According to DFT (PBEsol), orthorhombic CuFe2Zr3 [Cmmm] has a formation energy from the elements of -0.19 eV/atom.
According to HSE06+BSE, tetragonal Al2MgGeN4 [I-42m] has a n_BSE(589 nm) of 2.259.
According to PET-MAD-S 1.6 (machine-learned potential), tetragonal RbCsH2 [P4/mmm] ((110) plane strained biaxially by +1.2%) has an atomic volume of 26.2 Å3/atom.
According to SOGGA11, tetragonal SnCa6SiO2 [P4/mmm] ((110) plane strained biaxially by +2.4%) has an atomic volume of 24.3 Å3/atom.